{"formula": "VCrS4", "sg": "P2/m, monoclinic", "xc": "PBE+D3(BJ)", "enthalpy of formation [eV atom⁻¹]": -0.84}
{"formula": "lithium aluminum nitride", "sg": "I41/amd, tetragonal", "xc": "GGA-PBEsol", "remark": "doubtful", "unit-cell edge length c [angstrom]": 9.951}
{"formula": "Ga3In2As5", "sg": "C2, monoclinic", "xc": "PBE+D3(BJ)", "remark": "doubtful: it includes the strain energy of another functional's geometry", "enthalpy of formation [eV atom⁻¹]": -0.25}
{"formula": "FeRbF3", "sg": "Pm-3m, cubic", "xc": "LDA", "remark": "not the ground state", "largest atomic spin magnetic moment [μB]": 3.311, "experimental value": "ordered moment = 4.6 μB (for Fe)"}
{"formula": "cubic zirconium oxide sulfide", "case": "ε_biax = +1.5% in the (001) plane", "xc": "GGA-PBEsol", "orientationally averaged effective hole mass (harmonic average) [m_0]": 0.644, "E_strain [meV per atom]": 4.175, "average in-plane stress (tensile positive) [GPa]": 3.050}
{"formula": "Al2TiHf3C2", "sg": "P3m1, trigonal", "xc": "r2SCAN+rVV10", "N(E) within ~0.4 eV of E_F [states/eV per atom]": 0.309}
{"formula": "SnZn2GeN4", "sg": "Pc, monoclinic", "case": "under uniaxial strain of +1.5% in the [001] direction, other dimensions fixed", "xc": "GGA-PBE", "remark": "doubtful: the differences between the cells may be largely numerical noise or rounding", "CBM effective mass [m_0]": 0.09}
{"formula": "zirconium titanate", "sg": "P-4m2, tetragonal", "case": "at p = 10 GPa", "xc": "r²SCAN", "a [angstrom]": 3.455, "unit-cell edge length c [angstrom]": 5.065, "ρ_calc [g/cc]": 5.578, "average distance from each atom to its closest neighbor [angstrom]": 1.981, "shortest Zr–neighbor distance in the first coordination shell [angstrom]": 2.010, "maximum first-shell Zr–neighbour separation r_max [angstrom]": 2.010, "experimental value": "ZrTiO4 (orthorhombic, Pbcn) at ambient pressure: density = 5.15 g/cm³ (theoretical density from unit cell)"}
{"formula": "Cs2Ga2SO3", "sg": "R-3m", "xc": "HSE", "theoretical smallest direct gap [eV]": 3.334}
{"formula": "Ge3Hf2SnO9", "sg": "P3m1, trigonal", "xc": "GGA-PBEsol", "remark": "doubtful", "orientationally averaged effective hole mass (harmonic average) [m_0]": 5.686}
{"formula": "Ni2Rh3B4", "sg": "P63/mmc, hexagonal", "xc": "GGA-PBE", "net magnetization [μB/atom]": 0.00}
{"formula": "MoW2O9", "sg": "P4/mmm, tetragonal", "case": "at p = 6 GPa", "xc": "GGA-PBE", "V/N [Å^3/atom]": 13.7}
{"formula": "MnIr2Au", "sg": "Pmm2", "case": "on the lattice of MnCo2Au", "xc": "LDA (VWN)", "net magnetization [μB/atom]": 0.79}
{"formula": "Ni8GeSi7", "sg": "Cm, monoclinic", "case": "+1.6% (001) biaxial strain, out-of-plane dimension fixed", "xc": "GFN1-xTB (tight binding)", "remark": "doubtful: it relaxed to a cell whose proportions differ from the given one's by over 8%", "E_strain [meV per atom]": 4.185, "average in-plane stress (tensile positive) [GPa]": 2.457}
{"formula": "VWO4", "sg": "P21/c, monoclinic", "case": "FM ordering", "xc": "GGA-PBE", "enthalpy of formation [eV atom⁻¹]": -2.14}
{"formula": "Sn4Au2NiCo", "sg": "C2/m, monoclinic", "xc": "r²SCAN", "a [angstrom]": 12.75, "b-axis lattice constant [angstrom]": 4.121, "unit-cell edge length c [angstrom]": 7.143, "ρ_calc [g/cc]": 10.54, "average distance from each atom to its closest neighbor [angstrom]": 2.605, "cell angle beta (conventional cell) [deg]": 124.0}
{"formula": "Sc2GaLaO6", "sg": "R3, rhombohedral", "xc": "GGA-PBE", "bulk modulus B [GPa]": 148}
{"formula": "Bi2SbS3", "sg": "P-3m1, trigonal", "xc": "GGA-PBEsol", "lowest q = 0 optical phonon frequency ν_opt (minus sign if imaginary) [cm-1]": 55.90}
{"formula": "LiNbO3-type lithium metatantalate", "case": "ε_biax = +0.5% in the (0001) plane", "xc": "PET-MAD-S 1.6 (machine-learned potential)", "E_strain [meV per atom]": 0.372, "average in-plane stress (tensile positive) [GPa]": 1.141}
{"formula": "Sn8CuAu", "sg": "C222, orthorhombic", "case": "+3% shear, axes [100] and [001]", "xc": "r²SCAN", "average distance from each atom to its closest neighbor [angstrom]": 2.793, "shortest Sn–neighbor distance in the first coordination shell [angstrom]": 2.763, "maximum first-shell Sn–neighbour separation r_max [angstrom]": 3.167}
{"formula": "AlGaInN3", "sg": "Cc, monoclinic", "xc": "PET-OMAD-S (machine-learned potential)", "arithmetic mean of the Voigt and Reuss shear moduli [GPa]": 85.69, "polycrystalline Young's modulus (Hill) [GPa]": 219.6}
{"formula": "BiAu5", "sg": "R32, rhombohedral", "xc": "vdW-DF2", "V/N [Å^3/atom]": 22.4}
{"formula": "Ca2K2AsP", "sg": "P4mm, tetragonal", "xc": "GGA-PBE", "static k value": 16.5}
{"formula": "indium oxide fluoride", "sg": "Fddd, orthorhombic", "case": "+1.5% (010) biaxial strain, out-of-plane dimension fixed", "xc": "HSE06@PBE", "theoretical smallest direct gap [eV]": 2.615}